α-quartz SiO2 (P3221), Au on Si's site, net spin 1 μB at charge -2 and 0 μB at charge -3, in a metastable form at charge -2 by HISS (remark: an unsure charge correction; this method missed its lab check) => (−3/−2) CTL above the VBM 7.52 eV, (−3/−2) CTL below the CBM 1.45 eV